{"formula": "amorphous SiO2 slab with 4.1 Si-bound CH3 groups per nm² of surface", "case": "etch step (*O)3Si(CH3) + HF(g) + NH3(g) → (*O)2SiF(CH3) + *OH + NH3(g) (HF breaking the Si-O back bond, with NH3 as the proton's relay), four-coordinate Si site, Si-O = 1.61/1.64/1.66 Å and Si-C = 1.84 Å in the initial state, 1.66 Å bond dissociates, 1.45 nm² periodic cell", "xc": "transition-state theory on rev-vdW-DF2//r2SCAN+rVV10", "remark": "r2SCAN+rVV10 missed its lab check on barriers; may include the release of crowding strain; one patch of a glass that a learned potential made; one site of one small amorphous model", "log base 10 of the per-second reaction rate constant of the adsorbed species at 25 °C": 5.9, "log base 10 of the per-second reaction rate constant of the adsorbed species at 250 °C": 8.4, "log base 10 of the per-second reaction rate constant of the adsorbed species at 600 °C": 9.6}
{"formula": "reaction of the OH⁻ anion with Ga(OH)2(H2O)–NHGa(OH)2(H2O) (model compound for GaN) that cleaves the Ga–N linkage in water", "case": "reactants plus 3 explicit H2O, etchant conc. 1 M, hydrolysis route", "xc": "ωB97M-V/SMD//B3LYP-D4", "remark": "this method missed its lab check; the metal has fewer neighbors than in many solids, so may react far more easily than its film; the metal may hold too few waters; ωB97M-V's barriers on metals are below measured ones; forms with a further bridge, which can be much lower, were left out", "gas-phase electronic contribution to ΔG‡ at 25 °C [kJ mol⁻¹]": 88.4, "implicit solvation contribution to the free energy barrier at 25 °C [kJ mol⁻¹]": -18.3, "zero-point vibrational energy (ZPVE) contribution to the Gibbs energy of activation at 25 °C [kJ mol⁻¹]": -7.5, "thermal contribution to the activation enthalpy (excluding zero-point energy) at 25 °C [kJ mol⁻¹]": -0.7, "ΔG‡ − ΔH‡ at 25 °C (entropic term, −TΔS‡) [kJ mol⁻¹]": 1.3}